rev-vdW-DF2 gives O adatom on Rh(211) precovered with 16.9 O atoms per nm² (1.07 nm² cell) (remark: the surface itself rearranges; an adsorbed state may be short-lived; the layer has a lower arrangement that the search missed; may include a further rebuilding of the surface; the layer is metastable) a d(O_ads–Rh_surf), shortest of 1.96 Å.